First-principles data

Calculations on iPrOH adsorbed on bare Al(111) (coverage 0.91 per nm², intact) with r2SCAN+rVV10 (remark: some Bader basins are ill defined) yield an adsorbate net charge from Bader analysis of -0.11 e.
With HSE06 hybrid DFT, we obtain for the vacancy–Si complex (V_{In}–Si_{In}) in CuAu-I ordered In0.5Ga0.5As (ordered alloy, ground-state structure in each charge state) (remark: not checked against measurements) a lowest principal value of the elastic dipole tensor for q = -1, E_F = E_VBM (positive = expansive) of -23.3 eV, an intermediate principal value of the elastic dipole tensor (positive = expansive) for charge state -1, Fermi level at the VBM of -13.6 eV and a maximum principal elastic dipole, charge -1, E_F − E_VBM = 0 (positive for expansion) of -13.3 eV.
With harmonic transition-state theory on rev-vdW-DF2, we obtain for the reaction Si2H6* → 2 SiH3* on Si-terminated IrSi(011) (axes b < a < c) precovered with 4.4 PF3 per nm² (1.57 nm² surface supercell) (remark: this method missed its lab check on clean surfaces' barriers; only an estimate, as no saddle converged; further bonds break past the saddle) a log10 k_f(200 °C) in s⁻¹ of -3.5, a log10 k_f(300 °C) in s⁻¹ of -1.1, a log10 k_f(400 °C) in s⁻¹ of 0.6 and a log10(reaction probability per collision from the gas) at 300 °C, site blocking by the layer ignored of -13.8.
Calculations on polar orthorhombic (Pca21) HfO2 with La on 6.25% of the cation sites and compensating vacancies on 1.56% of the O sites ((111) film at +3% biaxial strain, one quasi-random Hf30La2O63 cell, lowest unconstrained path found for polarization reversal in 32 formula units) with r2SCAN+rVV10 yield a volume per cation site at the transition state of 34.95 Å³ and a calculated energy band gap (at the transition state) of 3.63 eV.
With LAK on r2SCAN geometries, we obtain for the O atom (of those within 4 Å) whose 1s level changes most at an O vacancy (charge 0) in amorphous indium-gallium oxide (1:5 In:Ga) (remark: such values missed their lab check; a learned potential made the glass; some sites include a lasting rearrangement of the glass) a ¹⁷O NMR quadrupolar coupling magnitude abs(C_Q), averaged over 32 sites of 4.76 MHz, a ¹⁷O NMR quadrupolar coupling magnitude abs(C_Q), lowest of 32 sites of 2.74 MHz, an unsigned ¹⁷O QCC (C_Q), max. over 32 sites of 6.03 MHz, a ¹⁷O C_Q magnitude std. dev. (1σ, 32 sites) of 0.85 MHz, a size of the quadrupole coupling C_Q of ¹⁷O, mean over the 4 sites where it's bonded to 2 Ga of 4.81 MHz and a size of the quadrupole coupling C_Q of ¹⁷O, mean over the 15 sites where it's bonded to 3 Ga of 5.09 MHz.
Calculations on a shorted capacitor of wurtzite Al0.67Sc0.33N (0001) on Ti-ended TiN(111) and under W(110) (8 cation planes thick, ordered alloy with zigzag chains of the rarer cation, rock-salt TiN and bcc W strained to fit the film, abrupt single-domain model, polarized toward the top interface) with TASK on r2SCAN+rVV10 geometries (remark: the same calculation in HSE06 missed its lab check; the bottom electrode is strained by up to 5.6%) yield an electron SBH at the interface on the tail side of the polarization vector of 0.94 eV, a Schottky barrier for electrons Φ_Bn (P toward the contact) of 1.87 eV, a hole Schottky barrier height with polarization pointing away from the interface of 3.08 eV and a Schottky barrier for holes Φ_Bp (P toward the contact) of 2.14 eV.
Calculations on an O atom (bonded to 3 In and 1 Ga; to 2 In and 1 Ga without the defect; 2.53 Å from the defect) at interstitial H (charge -1; as H on metal; nearest metals Ga at 1.7 Å, In at 1.9 Å, In at 2.9 Å, In at 3.2 Å and Ga at 3.6 Å) in amorphous In-Ga oxide (In:Ga = 2:1) with r2SCAN meta-GGA (remark: such values missed their lab check; a learned potential made the glass; usually not the lowest form at this charge) yield a ¹⁷O quadrupole coupling constant (C_Q) of 3.41 MHz and a η_Q of 0.41.
Calculations on a bilayer of PtSSe (S-Pt-Se from the bottom) on HfS2 midway between AbC AbC and AbC BcA stacking (sites lettered from the bottom, anions in capitals, strained to a common lattice) with HSE06-D3(BJ) on r2SCAN+rVV10 geometries (remark: not checked against measurements; sensitive to the layer spacing, which this method didn't relax) yield a total energy referenced to the AbC AbC stacking order of 46.63 meV per unit cell.
Calculations on the reaction SiH3CH3* → CH3* + SiH3* on Ni/Si-terminated NiSi(111) precovered with 1.3 iPr-amd per nm² (1.54 nm² cell, iPr-amd: N,N'-diisopropylacetamidinate) with r2SCAN+rVV10//rev-vdW-DF2 (remark: the same calculation in rev-vdW-DF2 missed its lab check on clean surfaces' barriers; only an estimate, as no saddle converged) yield a reverse E_a relative to isolated adsorbed products of 2.20 eV and an E_TS − E(gas-phase reactant) of 0.64 eV.
Calculations on the intermediate in the aqueous cleavage of the Si-Si bond of SiH2-SiH2 in the ring SiH2(SiH2)5 (a cluster model of amorphous silicon) by HF (3 further explicit waters, etchant at 1 mol/L, associative path; at this point: adduct) with ωB97M-V/SMD//B3LYP-D4 yield a Wiberg index of the scissile Si–Si bond to the leaving group of 0.96, an IAO-derived charge of the silicon center of 0.54 e, a leaving Si atom charge (IAO) of 0.16 e and a WBI of the newly formed Si–F bond of 0.28.
With RPBE ΔSCF on r2SCAN+rVV10 geometries, we obtain for a C atom (in C8H24N4Ta; bonded to 3 H and N; one of 8 alike) of the adsorbed product of the step N-H* + Ta(NMe2)5 → N-Ta(NMe2)4* + HNMe2 on TiN(111), with a full layer of NH in the places of the next N (coverage 1.08 per nm²) (remark: its lab check passed, but had no case like this; an idealized termination; the product may have lower forms; the hole is probably overscreened in this small cell) a C 1s core-level binding energy (CLBE, Fermi-level reference, aligned to one measured peak) of 286.16 eV.
Calculations on the band of the Si-O stretch of OH bonded to Si (mixed with the bend of OH bonded to Si; motion of the slab's own bonds; the higher in wavenumber of 2 such; 5 modes per cell) at the reacting site before the step B-O-H* + HfCl4 → B-O-HfCl3* + HCl (earlier: BCl3 binds at O-H and loses Cl as HCl, then H2O replaces the grafted group's Cl with OH, releasing HCl (twice)) on Q³ α-cristobalite SiO2(101) surface (4.9 SiOH nm⁻²) (1.6 nm² supercell) with rev-vdW-DF2 yield a d_avg of the bonds involved in the stretching mode of 1.634 Å.
Calculations on the H2O adsorbate on Mo(110) precovered with ethylcyclopentadienyl at an areal density of 2.3 nm⁻² (1.75 nm² surface supercell) with rev-vdW-DF2 (remark: this method missed its lab check on clean surfaces; the clean surface's cell may differ in width) yield a weakening of adsorption relative to the clean surface (positive if weaker) of 0.37 eV.
Calculations on hydrolysis of the Ge–O bond of Ge(OH)3-OSiH3 (a cluster model of SiGe oxide) in aqueous solution (pure water, 2 explicit water molecules added, via the associative pathway) with r2SCAN-D4/SMD//B3LYP-D4 (remark: this method missed its lab check) yield a Gibbs free energy of association of the separated reactants into the reactant complex at 25 °C of 10.4 kJ/mol, a Gibbs free energy at 25 °C of adduct intermediate Int1 referenced to the infinitely separated reactants of 19.4 kJ/mol, a Gibbs energy ΔG of the 2nd intermediate (addition complex) relative to the infinitely separated reactants at 25 °C of 41.3 kJ/mol, a free energy of the third transition state (2 hydrogen transfers) relative to the isolated reactants at 25 °C of 41.6 kJ/mol, a G(INT3, adduct) − G(separated reactants) at 25 °C of 36.0 kJ/mol and a product-complex free energy at 25 °C, referenced to the free reactants of 16.2 kJ/mol.
Calculations on gaseous WCl5(OiPr) (name: pentachloro(isopropoxo)tungsten) with G0W0@ωB97X-D3(BJ)//ωB97X-D3(BJ) (remark: not checked against measurements) yield a binding energy of occupied level 7 counted down from the HOMO, degenerate levels counted once of 13.9 eV, a binding energy of occupied level 8 counted down from the HOMO, degenerate levels counted once of 14.5 eV, a binding energy of occupied level 9 counted down from the HOMO, degenerate levels counted once of 14.6 eV, a binding energy of occupied level 10 counted down from the HOMO, degenerate levels counted once of 14.8 eV, a binding energy of occupied level 11 counted down from the HOMO, degenerate levels counted once of 14.8 eV and a binding energy of occupied level 12 counted down from the HOMO, degenerate levels counted once of 15.0 eV.
With LAK on r2SCAN geometries, we obtain for an In atom (bonded to 5 O; 3.66 Å from the defect) at an O vacancy holding two H (charge 0; as two H on metals; the missing O was bonded to 3 In and 1 Ga; nearest metals In at 2.1 Å, Ga at 2.2 Å, In at 2.3 Å, In at 2.4 Å and In at 3.3 Å) in amorphous In-Ga oxide (In:Ga = 3:1) (remark: such values missed their lab check, which had only other elements; a learned potential made the glass) a ¹¹⁵In C_Q of 259 MHz.